With DFT-r2SCAN, we obtain for a substitutional aluminum impurity at the yttrium site adjacent to a substitutional nitrogen impurity at the oxygen site in cubic Y2O3 (Y site (6 × O, 2.25–2.33 Å), q = +3) a q_Bader(Y) for one atom 4.3 Å from the defect center of 2.19 e and a q_Bader(Y) for one atom 4.4 Å from the defect center of 2.21 e.
With r2SCAN+rVV10//rev-vdW-DF2, we obtain for the reaction Ru(C6H6)(tmm)* → Ru(C6H6)* + tmm* on Ru(0001) precovered with 7.5 CO per nm² (1.59 nm² cell, tmm: trimethylenemethane) (remark: the same calculation in rev-vdW-DF2 missed its lab check on clean surfaces' barriers; the path may rise further; only an estimate, as no saddle converged) a transition-state energy relative to the adsorbed reactant of 4.13 eV and a transition-state energy referenced to the vapor-phase reactant of 1.96 eV.